DFT results

Task: estimate the r2SCAN with independent particles and HSE06's gap, at long wavelengths result for CaAgCdO3 in P-1, #2.
Answer: independent-particle birefringence Δn in the long-wavelength limit 3.321 and static refractive index in the independent-particle approximation 3.76

Task: estimate the r2SCAN with independent particles and HSE06's gap, at long wavelengths result for Cu4Ge2HI4Cl in P-3m1, #164.
Answer: independent-particle birefringence Δn in the long-wavelength limit 0.182 and static refractive index in the independent-particle approximation 2.49

Q: What does r2SCAN with independent particles and HSE06's gap, at long wavelengths give for ZnSn2O3 in Cmc21, #36?
A: The independent-particle birefringence Δn in the long-wavelength limit is 0.018 and the static refractive index in the independent-particle approximation is 2.21.

Task: estimate the r2SCAN+rVV10 with independent particles and G0W0's gap, at long wavelengths result for LiGaAs4 in F222, #22.
Answer: independent-particle birefringence Δn in the long-wavelength limit 0.528 and static refractive index in the independent-particle approximation 3.36